- BaNi(SeO3)2 (C2/c): r2SCAN+U n(O 2p) per atom summed over filled states 5.0, DOS-weighted average of E − E_VBM over occupied O 2p states -2.77 eV
- Ca2Ru2Ga3 (C2/m): DFT-r2SCAN n(Ru 4d) per atom summed over filled states 7.7, normalized first moment of the occupied Ru 4d projected density of states about EF -1.79 eV, n(Ga 4s) per atom summed over filled states 1.2, normalized first moment of the occupied Ga 4s projected density of states about EF -6.51 eV, n(Ga 4p) per atom summed over filled states 2.3, normalized first moment of the occupied Ga 4p projected density of states about EF -2.78 eV
- La2PdPt (R-3m): DFT-r2SCAN n(Pt 5d) per atom summed over filled states 8.9, normalized first moment of the occupied Pt 5d projected density of states about EF -3.59 eV
- KGaSe2 (C2/c): r2SCAN+rVV10 n(K 3p) per atom summed over filled states 6.0, DOS-weighted average of E − E_VBM over occupied K 3p states -13.29 eV, n(Ga 4s) per atom summed over filled states 1.0, DOS-weighted average of E − E_VBM over occupied Ga 4s states -6.79 eV, n(Ga 4p) per atom summed over filled states 1.8, n(Se 4p) per atom summed over filled states 4.7
- Gd2GeAt2 (P-3m1): r2SCAN+rVV10 n(Gd 5d) per atom summed over filled states 1.9, DOS-weighted average of E − E_VBM over occupied Gd 5d states -2.17 eV, n(Gd 4f) per atom summed over filled states 7.1, DOS-weighted average of E − E_VBM over occupied Gd 4f states -5.27 eV, n(Ge 4s) per atom summed over filled states 1.4, DOS-weighted average of E − E_VBM over occupied Ge 4s states -7.47 eV
- Na3Pa2NpSe6 (C2/m): r2SCAN+rVV10 n(Se 4p) per atom summed over filled states 4.6, normalized first moment of the occupied Se 4p projected density of states about EF -3.77 eV
- Bi3Te2Se2 (C2/m): r2SCAN+rVV10 n(Bi 6s) per atom summed over filled states 2.0, normalized first moment of the occupied Bi 6s projected density of states about EF -11.49 eV, n(Bi 6p) per atom summed over filled states 2.6, n(Te 5s) per atom summed over filled states 1.9, normalized first moment of the occupied Te 5s projected density of states about EF -11.65 eV, n(Te 5p) per atom summed over filled states 4.3
- Ba4RhSb (C2/c): DFT-r2SCAN n(Ba 5p) per atom summed over filled states 6.0, normalized first moment of the occupied Ba 5p projected density of states about EF -14.46 eV, n(Rh 4d) per atom summed over filled states 9.0, normalized first moment of the occupied Rh 4d projected density of states about EF -1.80 eV, n(Sb 5s) per atom summed over filled states 1.8, normalized first moment of the occupied Sb 5s projected density of states about EF -8.96 eV
- Zn3Sn2O7 (Cmc2_1): DFT-r2SCAN n(O 2p) per atom summed over filled states 5.2, DOS-weighted average of E − E_VBM over occupied O 2p states -2.49 eV
- Rh4SnSb3 (Pm): DFT-r2SCAN n(Rh 4d) per atom summed over filled states 8.5, normalized first moment of the occupied Rh 4d projected density of states about EF -2.92 eV, n(Sn 5s) per atom summed over filled states 1.4, normalized first moment of the occupied Sn 5s projected density of states about EF -8.01 eV, n(Sn 5p) per atom summed over filled states 2.5, normalized first moment of the occupied Sn 5p projected density of states about EF -3.72 eV
- Cu3Au6Ga2 (P-1): DFT-r2SCAN n(Ga 4p) per atom summed over filled states 2.5, normalized first moment of the occupied Ga 4p projected density of states about EF -4.34 eV
- ordered CuGa0.5Al0.5 (Pmmn): DFT-r2SCAN n(Al 3p) per atom summed over filled states 2.4, normalized first moment of the occupied Al 3p projected density of states about EF -4.98 eV
- Sc6TeSe2S3 (C2/m): DFT-r2SCAN n(Se 4p) per atom summed over filled states 4.8, normalized first moment of the occupied Se 4p projected density of states about EF -4.66 eV, n(S 3p) per atom summed over filled states 4.7, normalized first moment of the occupied S 3p projected density of states about EF -5.85 eV
- Ti5TaRh4 (P4/mmm): DFT-r2SCAN n(Ti 3d) per atom summed over filled states 2.8, normalized first moment of the occupied Ti 3d projected density of states about EF -2.47 eV, n(Ta 5d) per atom summed over filled states 4.1, normalized first moment of the occupied Ta 5d projected density of states about EF -1.83 eV, n(Rh 4d) per atom summed over filled states 8.3, normalized first moment of the occupied Rh 4d projected density of states about EF -3.58 eV
- HfPdPtAu (I-4m2): DFT-r2SCAN n(Au 5d) per atom summed over filled states 9.6, normalized first moment of the occupied Au 5d projected density of states about EF -5.31 eV
- La2NiIr (P21/m): DFT-r2SCAN n(Ir 5d) per atom summed over filled states 8.0, normalized first moment of the occupied Ir 5d projected density of states about EF -2.58 eV
- Cu7Zn4Ga (P-1): DFT-r2SCAN n(Ga 4p) per atom summed over filled states 3.1, normalized first moment of the occupied Ga 4p projected density of states about EF -4.11 eV
- Y4GaGe3 (Pmm2): DFT-r2SCAN n(Y 4d) per atom summed over filled states 2.1, normalized first moment of the occupied Y 4d projected density of states about EF -1.97 eV, n(Ga 4s) per atom summed over filled states 1.1, normalized first moment of the occupied Ga 4s projected density of states about EF -6.31 eV, n(Ga 4p) per atom summed over filled states 2.3, normalized first moment of the occupied Ga 4p projected density of states about EF -2.17 eV
- Ti2Ge3 (Cmce): DFT-r2SCAN n(Ti 3d) per atom summed over filled states 3.0, normalized first moment of the occupied Ti 3d projected density of states about EF -1.70 eV, n(Ge 4s) per atom summed over filled states 1.5, normalized first moment of the occupied Ge 4s projected density of states about EF -8.46 eV, n(Ge 4p) per atom summed over filled states 2.7, normalized first moment of the occupied Ge 4p projected density of states about EF -3.11 eV
- YBiSe3 (P21/m): r2SCAN+rVV10 n(Y 4d) per atom summed over filled states 1.8, n(Bi 6s) per atom summed over filled states 2.0, DOS-weighted average of E − E_VBM over occupied Bi 6s states -10.10 eV, n(Bi 6p) per atom summed over filled states 2.3, n(Se 4p) per atom summed over filled states 4.6, DOS-weighted average of E − E_VBM over occupied Se 4p states -1.93 eV
- V6CoAs (Pm-3): DFT-r2SCAN n(V 3d) per atom summed over filled states 4.0, normalized first moment of the occupied V 3d projected density of states about EF -1.73 eV, n(Co 3d) per atom summed over filled states 7.7, normalized first moment of the occupied Co 3d projected density of states about EF -2.37 eV, n(As 4s) per atom summed over filled states 1.5, normalized first moment of the occupied As 4s projected density of states about EF -12.76 eV
- LaMgPt2Zn2 (P-3m1): DFT-r2SCAN n(La 5d) per atom summed over filled states 2.2, normalized first moment of the occupied La 5d projected density of states about EF -2.63 eV, n(La 4f) per atom summed over filled states 0.2, normalized first moment of the occupied La 4f projected density of states about EF -1.92 eV, n(Pt 5d) per atom summed over filled states 9.3, normalized first moment of the occupied Pt 5d projected density of states about EF -3.35 eV
- CrPd12Ga3 (P4/mmm): DFT-r2SCAN n(Cr 3d) per atom summed over filled states 4.8, normalized first moment of the occupied Cr 3d projected density of states about EF -1.89 eV, n(Pd 4d) per atom summed over filled states 9.3, normalized first moment of the occupied Pd 4d projected density of states about EF -2.75 eV, n(Ga 4s) per atom summed over filled states 1.2, normalized first moment of the occupied Ga 4s projected density of states about EF -6.47 eV
- Na3LiRu2O6 (C2/m): DFT-r2SCAN n(Ru 4d) per atom summed over filled states 5.9, DOS-weighted average of E − E_VBM over occupied Ru 4d states -3.63 eV, n(O 2p) per atom summed over filled states 5.0, DOS-weighted average of E − E_VBM over occupied O 2p states -4.18 eV
- Sc3GaTe2 (C2/m): DFT-r2SCAN n(Te 5s) per atom summed over filled states 1.7, normalized first moment of the occupied Te 5s projected density of states about EF -12.11 eV, n(Te 5p) per atom summed over filled states 4.7, normalized first moment of the occupied Te 5p projected density of states about EF -3.73 eV
- Ca3Cu2In7 (R-3m): DFT-r2SCAN n(Cu 3d) per atom summed over filled states 9.8, normalized first moment of the occupied Cu 3d projected density of states about EF -3.22 eV, n(In 5s) per atom summed over filled states 1.2, normalized first moment of the occupied In 5s projected density of states about EF -5.67 eV, n(In 5p) per atom summed over filled states 2.5, normalized first moment of the occupied In 5p projected density of states about EF -2.96 eV
- LaAsO3 (P21/c): DFT-r2SCAN n(La 5d) per atom summed over filled states 1.1, DOS-weighted average of E − E_VBM over occupied La 5d states -3.21 eV, n(La 4f) per atom summed over filled states 0.2, DOS-weighted average of E − E_VBM over occupied La 4f states -2.26 eV, n(As 4s) per atom summed over filled states 1.2, DOS-weighted average of E − E_VBM over occupied As 4s states -7.14 eV
- ScMnSi (P-62m): DFT-r2SCAN n(Sc 3d) per atom summed over filled states 1.9, normalized first moment of the occupied Sc 3d projected density of states about EF -2.12 eV, n(Mn 3d) per atom summed over filled states 5.7, normalized first moment of the occupied Mn 3d projected density of states about EF -2.94 eV, n(Si 3p) per atom summed over filled states 3.5, normalized first moment of the occupied Si 3p projected density of states about EF -3.03 eV
- CoIr3 (C2/m): DFT-r2SCAN n(Co 3d) per atom summed over filled states 7.7, normalized first moment of the occupied Co 3d projected density of states about EF -2.64 eV, n(Ir 5d) per atom summed over filled states 7.9, normalized first moment of the occupied Ir 5d projected density of states about EF -3.85 eV
- GeAsTe3 (P21/m): r2SCAN+rVV10 n(Ge 4s) per atom summed over filled states 1.7, normalized first moment of the occupied Ge 4s projected density of states about EF -7.85 eV, n(Ge 4p) per atom summed over filled states 2.3, normalized first moment of the occupied Ge 4p projected density of states about EF -4.26 eV, n(As 4s) per atom summed over filled states 1.9, normalized first moment of the occupied As 4s projected density of states about EF -10.80 eV
- CaNi12P6 (R-3m): DFT-r2SCAN n(Ni 3d) per atom summed over filled states 8.9, normalized first moment of the occupied Ni 3d projected density of states about EF -2.58 eV, n(P 3p) per atom summed over filled states 3.9, normalized first moment of the occupied P 3p projected density of states about EF -5.82 eV
- CaCu4P3 (P4/mmm): DFT-r2SCAN n(Cu 3d) per atom summed over filled states 9.7, normalized first moment of the occupied Cu 3d projected density of states about EF -3.57 eV, n(P 3p) per atom summed over filled states 4.3, normalized first moment of the occupied P 3p projected density of states about EF -4.62 eV